Calculated properties

Ag2GaBO4 [No. 82], (121) face
functional: DFT-r2SCAN
surface energy: 0.90 J/m2

CaCu5-type ThNi5, (10-11) face
functional: DFT-r2SCAN
surface energy: 2.19 J/m2

Bi2NiMnO6 [No. 15], (101) face
functional: r²SCAN+U
surface energy: 1.03 J/m2

HfNi6Si4 [No. 187], (20-21) face, non-spin-polarized
functional: DFT-r2SCAN
surface energy: 1.88 J/m2